- Hf₂Ni₃Al₅ (Cmc2₁), (100) face, spin-unpolarized: r²SCAN surface energy per unit area 2.12 J m⁻²
- Cs₂WS₄ (cesium tetrathiotungstate) (Pnma), (111) face: r²SCAN+rVV10 surface energy per unit area 0.26 J m⁻²
- Zr₂CuGeSi₃ (Cmcm), (041) face: r²SCAN surface energy per unit area 1.66 J m⁻²
- MnP-type nickel germanide, (111) face, spin-unpolarized: r²SCAN surface energy per unit area 1.43 J m⁻²
- ScTi2Al5 (I4/mmm), (116) surface: r²SCAN surface energy per unit area 1.68 J m⁻²
- sulvanite Cu₃VS₄, (111) face: r²SCAN+rVV10 (remark: may be polar) surface energy per unit area 0.83 J m⁻²
- Mg₂ZnSe₂S (Cmc2₁), (310) face: r²SCAN surface energy per unit area 0.50 J m⁻²
- TiNiSi-type ScRuSi, (201) face: r²SCAN surface energy per unit area 1.84 J m⁻²